Q: What does DFT (r2SCAN) give for CaCu3Ga2 [Cmcm]?
A: The imaginary part of the interband dielectric function at 3 eV is 11 and the imaginary part of the interband dielectric function at 5 eV is 5.6.

Q: What does DFT (r2SCAN) give for ZrTaAu [P4/nmm]?
A: The imaginary part of the interband dielectric function at 0.5 eV is 48, the imaginary part of the interband dielectric function at 0.75 eV is 32, the imaginary part of the interband dielectric function at 1 eV is 21, the imaginary part of the interband dielectric function at 1.25 eV is 21, the imaginary part of the interband dielectric function at 1.5 eV is 21 and the imaginary part of the interband dielectric function at 2 eV is 18.

Q: What does DFT (r2SCAN) give for UCo2Ge2 [I4/mmm]?
A: The imaginary part of the interband dielectric function at 0.5 eV is 23, the imaginary part of the interband dielectric function at 0.75 eV is 28, the imaginary part of the interband dielectric function at 1 eV is 27, the imaginary part of the interband dielectric function at 1.25 eV is 21, the imaginary part of the interband dielectric function at 1.5 eV is 19 and the imaginary part of the interband dielectric function at 2 eV is 16.

Task: estimate the DFT (r2SCAN) result for Cu₄Ag₃Au₂ [C2/m].
Answer: imaginary part of the interband dielectric function at 0.5 eV 68, imaginary part of the interband dielectric function at 0.75 eV 25, imaginary part of the interband dielectric function at 1 eV 9.2, imaginary part of the interband dielectric function at 1.25 eV 4.4, imaginary part of the interband dielectric function at 1.5 eV 2.4 and imaginary part of the interband dielectric function at 2 eV 4.8

Task: estimate the DFT (r2SCAN) result for Ti₂Ru₅B₄ [Pbam].
Answer: imaginary part of the interband dielectric function at 0.5 eV 30, imaginary part of the interband dielectric function at 0.75 eV 21, imaginary part of the interband dielectric function at 1 eV 22, imaginary part of the interband dielectric function at 1.25 eV 21, imaginary part of the interband dielectric function at 1.5 eV 19 and imaginary part of the interband dielectric function at 2 eV 23

Q: What does DFT (r2SCAN) give for ScIrIn₂ [Cmcm]?
A: The imaginary part of the interband dielectric function at 3 eV is 18 and the imaginary part of the interband dielectric function at 5 eV is 8.0.

Task: estimate the DFT (r2SCAN) result for Ba₂Au₄Zn₃Bi [P4̄m2].
Answer: imaginary part of the interband dielectric function at 3 eV 5.9 and imaginary part of the interband dielectric function at 5 eV 6.1

Q: What does DFT (r2SCAN) give for Rh₄IrPd [P4/mmm]?
A: The imaginary part of the interband dielectric function at 0.5 eV is 206, the imaginary part of the interband dielectric function at 0.75 eV is 92, the imaginary part of the interband dielectric function at 1 eV is 62, the imaginary part of the interband dielectric function at 1.25 eV is 51, the imaginary part of the interband dielectric function at 1.5 eV is 41 and the imaginary part of the interband dielectric function at 2 eV is 28.

Q: What does DFT (r2SCAN) give for Ca₂Pt₄AgSi₃ [P4̄m2]?
A: The imaginary part of the interband dielectric function at 3 eV is 8.4 and the imaginary part of the interband dielectric function at 5 eV is 5.7.

Task: estimate the DFT (r2SCAN) result for Ca₂Pd₂Zn [C2/c].
Answer: imaginary part of the interband dielectric function at 0.5 eV 65, imaginary part of the interband dielectric function at 0.75 eV 38, imaginary part of the interband dielectric function at 1 eV 27, imaginary part of the interband dielectric function at 1.25 eV 20, imaginary part of the interband dielectric function at 1.5 eV 16 and imaginary part of the interband dielectric function at 2 eV 12

Q: What does DFT (r2SCAN) give for VMnPtGa [F4̄3m]?
A: The imaginary part of the interband dielectric function at 3 eV is 15 and the imaginary part of the interband dielectric function at 5 eV is 5.8.

Task: estimate the DFT (r2SCAN) result for RuCu₃Zn₄ [P4/mmm].
Answer: imaginary part of the interband dielectric function at 0.5 eV 61, imaginary part of the interband dielectric function at 0.75 eV 57, imaginary part of the interband dielectric function at 1 eV 49, imaginary part of the interband dielectric function at 1.25 eV 27, imaginary part of the interband dielectric function at 1.5 eV 19 and imaginary part of the interband dielectric function at 2 eV 22

Q: What does DFT (r2SCAN) give for Y₃Cu₇Al₂ [R3̄m]?
A: The imaginary part of the interband dielectric function at 0.5 eV is 78, the imaginary part of the interband dielectric function at 0.75 eV is 49, the imaginary part of the interband dielectric function at 1 eV is 42, the imaginary part of the interband dielectric function at 1.25 eV is 32, the imaginary part of the interband dielectric function at 1.5 eV is 20 and the imaginary part of the interband dielectric function at 2 eV is 13.

Q: What does DFT (r2SCAN) give for Rh₂AuSn [Fm3̄m]?
A: The imaginary part of the interband dielectric function at 3 eV is 12 and the imaginary part of the interband dielectric function at 5 eV is 7.6.

Task: estimate the DFT (r2SCAN) result for Ga₇Al₃ [P1̄].
Answer: imaginary part of the interband dielectric function at 0.5 eV 252, imaginary part of the interband dielectric function at 0.75 eV 146, imaginary part of the interband dielectric function at 1 eV 113, imaginary part of the interband dielectric function at 1.25 eV 91, imaginary part of the interband dielectric function at 1.5 eV 66 and imaginary part of the interband dielectric function at 2 eV 31

Task: estimate the r2SCAN+rVV10 result for NiPtBi4 [P21/c].
Answer: imaginary part of the interband dielectric function at 0.5 eV 82, imaginary part of the interband dielectric function at 0.75 eV 68, imaginary part of the interband dielectric function at 1 eV 64, imaginary part of the interband dielectric function at 1.25 eV 51, imaginary part of the interband dielectric function at 1.5 eV 49 and imaginary part of the interband dielectric function at 2 eV 32